crystal	space group	case	theory	remark	result
MgCdCo2O4	Cmmm, orthorhombic	-	HSE06	-	largest single-site spin moment (m_max) 2.744 μB
KMn2Cl7	Cmmm	-	TM	not the ground state	largest single-site spin moment (m_max) 3.688 μB
MnAg3Se4	I-42m, tetragonal	magnetic moments reversed on every other (001) plane	HSE06	-	largest single-site spin moment (m_max) 3.529 μB
Rb2MoOCl5	I4mm, tetragonal	-	DD-r2SCANH	-	largest single-site spin moment (m_max) 0.942 μB
LaMn2SiN	Cmcm, orthorhombic	-	MGGAC	-	largest single-site spin moment (m_max) 3.652 μB
RbKMnF6	F-43m, cubic	uudd state	r²SCAN	-	largest single-site spin moment (m_max) 2.780 μB; energy relative to the ferromagnetically initialized state -0.377 meV per Mn atom
SrMnGa3	Pm-3m, cubic	-	AK13	-	largest single-site spin moment (m_max) 2.497 μB
MgVF6	C2/m	+2% biaxial strain in the (100) plane	GGA-PBEsol	-	largest single-site spin moment (m_max) 0.887 μB; E_strain 2.650 meV atom⁻¹; average in-plane normal stress (+ tensile, − compressive) 1.512 GPa